formula & method & energy change from the start [eV] \\
\hline
Si: the Si(001) surface with 4 O added, structure 0f8189 & r²SCAN & -2.29 \\